Q: What does DFT (r2SCAN) give for Ti6ON (space group P-31c)?
A: The dNN(Ti–N) is 2.09 angstrom and the dNN(Ti–O) is 2.11 angstrom.

Task: estimate the r²SCAN+rVV10 result for monoclinic F5 Ge1 Se2 (space group C2/m, No. 12).
Answer: dNN(Ge–F) 1.75 angstrom and Se–Se nearest-neighbor distance 2.38 angstrom

Q: What does DFT (r2SCAN) give for orthorhombic MnAu3Al2 intermetallic (space group Cmmm, No. 65)?
A: The dNN(Au–Al) is 2.69 angstrom and the dNN(Mn–Au) is 2.77 angstrom.

Task: estimate the DFT (r2SCAN) result for orthorhombic LaNiIr intermetallic (space group Imma, No. 74).
Answer: Ni–Ni nearest-neighbor distance 2.59 angstrom, dNN(Ni–Ir) 2.65 angstrom and dNN(La–Ni) 3.05 angstrom

Task: estimate the DFT (r2SCAN) result for tetragonal HfPt5Au2 intermetallic (space group I4/mmm, No. 139).
Answer: dNN(Hf–Pt) 2.79 angstrom, Pt–Pt nearest-neighbor distance 2.79 angstrom and dNN(Pt–Au) 2.84 angstrom

Task: estimate the r²SCAN+U+rVV10 result for Cu3PdCl8 (space group C2/m).
Answer: dNN(Cu–Cl) 2.27 angstrom and dNN(Pd–Cl) 2.31 angstrom

Task: estimate the DFT (r2SCAN) result for Sc6Ge2P3Se (space group C2/m).
Answer: dNN(Sc–P) 2.63 angstrom, dNN(Sc–Ge) 2.73 angstrom and dNN(Sc–Se) 2.77 angstrom

Task: estimate the r²SCAN+rVV10 result for orthorhombic I1 Po1 Sc1 (space group Pmmn, No. 59).
Answer: dNN(Sc–I) 2.90 angstrom and dNN(Sc–Po) 2.99 angstrom

Q: What does DFT (r2SCAN) give for monoclinic zinc rhodium fluoride (ZnRhF5) (space group C2/c, No. 15)?
A: The dNN(Zn–F) is 1.91 angstrom and the dNN(Rh–F) is 1.97 angstrom.

Task: estimate the r²SCAN+rVV10 result for tetragonal Cd1 F2 I2 Tl2 (space group I4/mmm, No. 139).
Answer: dNN(Cd–F) 2.33 angstrom, dNN(Cd–I) 2.87 angstrom and dNN(Tl–F) 2.98 angstrom

Q: What does DFT (r2SCAN) give for TiNbWAl (space group P4mm)?
A: The dNN(Ti–W) is 2.74 angstrom, the dNN(Nb–W) is 2.76 angstrom and the dNN(Ti–Al) is 2.80 angstrom.

Q: What does r²SCAN+rVV10 give for Rb3NpPu2S6 (space group C2/m)?
A: The dNN(Np–S) is 2.82 angstrom, the dNN(Pu–S) is 2.82 angstrom and the dNN(Rb–S) is 3.33 angstrom.

Q: What does r²SCAN+rVV10 give for Sr8Au2N (space group C2/m)?
A: The dNN(Sr–N) is 2.56 angstrom, the Au–Au nearest-neighbor distance is 3.03 angstrom and the dNN(Sr–Au) is 3.06 angstrom.

Task: estimate the DFT (r2SCAN) result for orthorhombic Sc6ZnGa5 intermetallic (space group Cmmm, No. 65).
Answer: dNN(Sc–Ga) 2.85 angstrom and dNN(Sc–Zn) 2.89 angstrom

Task: estimate the r²SCAN+rVV10 result for Sr2Pt2Bi (space group C2/c).
Answer: Pt–Pt nearest-neighbor distance 2.65 angstrom, dNN(Pt–Bi) 2.80 angstrom and dNN(Sr–Pt) 3.15 angstrom

Task: estimate the DFT (r2SCAN) result for tetragonal barium praseodymium cobalt sulfide (BaPr2CoS5) (space group I4/mcm, No. 140).
Answer: dNN(Co–S) 2.25 angstrom, dNN(Pr–S) 2.83 angstrom and dNN(Ba–S) 3.40 angstrom

Task: estimate the DFT (r2SCAN) result for monoclinic bismuth magnesium oxide (Bi2MgO5) (space group P21/c, No. 14).
Answer: dNN(Mg–O) 2.00 angstrom and dNN(Bi–O) 2.05 angstrom

Task: estimate the DFT (r2SCAN) result for hexagonal Ir3Zn4 intermetallic (space group P63/m, No. 176).
Answer: dNN(Ir–Zn) 2.57 angstrom and Zn–Zn nearest-neighbor distance 2.61 angstrom

Task: estimate the DFT (r2SCAN) result for monoclinic Li1 S1 Sb1 (space group P21/m, No. 11).
Answer: dNN(Sb–S) 2.44 angstrom and dNN(Li–S) 2.46 angstrom

Q: What does r²SCAN+rVV10 give for orthorhombic barium arsenide (Ba5As4) (space group Cmce, No. 64)?
A: The As–As nearest-neighbor distance is 2.54 angstrom and the dNN(Ba–As) is 3.28 angstrom.

Q: What does DFT (r2SCAN) give for Mo2GaC (space group R3m)?
A: The dNN(Mo–C) is 2.11 angstrom and the dNN(Mo–Ga) is 2.73 angstrom.

Q: What does r²SCAN+rVV10 give for monoclinic mercury indium aluminum chloride (Hg2InAlCl4) (space group Cm, No. 8)?
A: The dNN(Al–Cl) is 2.14 angstrom, the Hg–Hg nearest-neighbor distance is 3.04 angstrom and the dNN(Hg–In) is 3.05 angstrom.

Task: estimate the DFT (r2SCAN) result for tetragonal BaMg9Au2 intermetallic (space group I41/amd, No. 141).
Answer: dNN(Mg–Au) 2.85 angstrom, Mg–Mg nearest-neighbor distance 2.97 angstrom and dNN(Ba–Mg) 3.77 angstrom

Task: estimate the r²SCAN+U+rVV10 result for CsRbFe2Br8 (space group P-1).
Answer: dNN(Fe–Br) 2.35 angstrom, dNN(Rb–Br) 3.39 angstrom and dNN(Cs–Br) 3.55 angstrom

Task: estimate the DFT (r2SCAN) result for Cu3Au-type Ni3In.
Answer: dNN(Ni–In) 2.62 angstrom and Ni–Ni nearest-neighbor distance 2.62 angstrom

Task: estimate the DFT (r2SCAN) result for Ba3Rh2Zn4 (space group C2/m).
Answer: dNN(Rh–Zn) 2.49 angstrom and dNN(Ba–Zn) 3.24 angstrom

Q: What does r²SCAN+U give for perovskite KCuF3 (space group I4/mcm, No. 140)?
A: The dNN(Cu–F) is 1.88 angstrom and the dNN(K–F) is 2.85 angstrom.

Task: estimate the DFT (r2SCAN) result for rhombohedral Cs5TlPb8 intermetallic (space group R-3m, No. 166).
Answer: Pb–Pb nearest-neighbor distance 3.04 angstrom, dNN(Tl–Pb) 3.21 angstrom and dNN(Cs–Pb) 3.85 angstrom

Task: estimate the DFT (r2SCAN) result for triclinic Ca1 Cd1 O6 Si2 (space group P-1, No. 2).
Answer: dNN(Si–O) 1.59 angstrom, dNN(Cd–O) 2.17 angstrom and dNN(Ca–O) 2.30 angstrom

Task: estimate the r²SCAN+U+rVV10 result for Rb2CeCuCl8 (space group P-1).
Answer: dNN(Cu–Cl) 2.21 angstrom, dNN(Ce–Cl) 2.59 angstrom and dNN(Rb–Cl) 3.20 angstrom

Task: estimate the DFT (r2SCAN) result for tetragonal La2ScSn2 intermetallic (space group P4/mbm, No. 127).
Answer: Sn–Sn nearest-neighbor distance 2.98 angstrom, dNN(Sc–Sn) 3.12 angstrom and dNN(La–Sn) 3.25 angstrom

Task: estimate the DFT (r2SCAN) result for tetragonal cobalt boride (Co3B) (space group I-4, No. 82).
Answer: dNN(Co–B) 2.10 angstrom